compound	case	functional	length of the reacting Mo–F bond in the transition-state structure [angstrom]	length of the reacting Mo–Ti bond in the transition-state structure [angstrom]	length of the reacting F–Ti bond in the transition-state structure [angstrom]
clean TiN (100) facet	reaction MoOF4 → MoOF3* + F* at a full inhibitor layer of acetylacetone (enol) (bound by Hacac → C5H7O2* + ½ H2; 3.4 per nm²), less one molecule per cell,, surface cell area 1.78 nm²	r2SCAN+rVV10	2.52	2.73	2.00